Task: estimate the transition-state theory on rev-vdW-DF2//r2SCAN+rVV10 (no better than guessing on published processes) result for the initial uptake of bis(ethylcyclopentadienyl)ruthenium after the inhibitor bis(dimethylamino)dimethylsilane (100 Pa; a layer with a one-molecule gap in each cell wherever it stays, which leaves SiOCH with none) on Cu$_2$O(100) representing native copper oxide (bridging OH density 5.6 nm⁻²) versus methyl-functionalized a-SiO$_2$ representing SiOCH (Si-CH$_3$ density 2.8 nm⁻², OH density 1.4 nm⁻²) (P$_{prec}$ = 10 Pa) (remark: this method missed its lab check on sticking probabilities; first steps on ideal surfaces, not a film's selectivity; one patch of a glass that a learned potential made; the limits are for a further step that takes 1 s or no time; the slab may have a lower form; this approach missed its lab check on selectivity; uptake on SiOCH may be too high; uptake on oxidised Cu is rough).
Answer: lower bound of log10 of the oxidized-Cu-to-SiOCH uptake-rate ratio at 150 °C 6.9 and log10 of the oxidized-Cu/SiOCH uptake rate ratio, upper limit, at 150 °C 9.8